According to PBEsol, the (010) surface of PtPdSi [Amm2] (14.9 Å film) (remark: doubtful: the cells may differ in a second way, such as a distortion that only some of them made, so their differences needn't come from the stated change) has a surface energy γ of 2.05 J/m2.
According to HISS, the (100) surface of Y$_5$SiSe$_5$ [#12] (12.1 Å film) (remark: doubtful: it includes the strain energy of another functional's geometry) has a surface energy γ of 1.29 J/m2.
At the PET-OMat-S (machine-learned potential) level, the (100) surface of Pd$_8$Cu$_2$In [#12] (6.6 Å film) shows a surface energy γ of 1.51 J/m2.
According to PBEsol, the (111) surface of Tl$_2$ReCl$_6$ [#225] (5.6 Å film) (remark: not the ground state) has a surface energy γ of 0.05 J/m2.